Calculated properties

NbTiSi₄ (space group Amm2), (010) surface plane, 3.6 Å film by PBE → density of states within about 0.2 eV of the Fermi level 0.980 states/eV per atom
SnFeRu₂ (space group Fm3̄m), (110) surface plane, 6.5 Å film by PBEsol → density of states within about 0.2 eV of the Fermi level 1.069 states/eV per atom, spin polarisation near the Fermi level 11.55 %, largest spin moment on one atom 2.922 μB
wilkmanite (Ni3Se4) (space group C2/m), (001) surface, 15.8 Å film by r2SCAN → density of states within about 0.2 eV of the Fermi level 0.635 states/eV per atom
ordered Hf₀.₅Ti₀.₅N (space group P4/mmm), (110) surface plane, 8.8 Å film by LDA → density of states within about 0.2 eV of the Fermi level 0.455 states/eV per atom